Computed values

formula; space group; case; method; remark; result
F(ads) on RuAl(100) (Al termination, I precoverage 4.7 nm⁻²); -; 1.07 nm² of surface per periodic cell; RPBE//rev-vdW-DF2; the same calculation in rev-vdW-DF2 missed its lab check on clean surfaces; "ΔE_ads (negative for stable adsorption) -5.03 eV; ΔE_ads relative to the clean surface (positive = weaker adsorption) 0.53 eV"
cubic Ag; Fm3̄m; (111) CTB, 2% in-plane biaxial compression; DFT-r2SCAN; not checked against measurements; fault energy per unit area 8.0 mJ/m²
amorphous SiO₂ functionalized with 4.1 Si-CH₃ groups per square nanometer; -; inhibitor layer of aniline (bound by aniline → C6H6N* + H*, opening a bond of the surface), cell footprint 1.45 nm²; optB88-vdW//r2SCAN+rVV10; "r2SCAN+rVV10 missed its lab check on layers' densities and losses; one patch of a glass that a learned potential made; sensitive to the site; the slab may have a lower form; this layer may not form"; saturation coverage θ_sat (filled until no sites remain or further molecules gain over 1.2 eV less than the first) 2.8 molecules per nm²
bcc W(110) / 1 atomic plane of bcc Ta(110) / bcc W(110) junction; -; listed bottom to top, strain ≤ 2.7%, close-packed rows parallel; DFT-r2SCAN; an idealized interface; "net charge per unit area of the bottom W from Bader analysis -3.3 e/nm²; net Bader charge of the Ta normalized to interface area 6.6 e/nm²; Bader charge transfer per unit area, top W (positive when this W donates electrons) -3.3 e/nm²"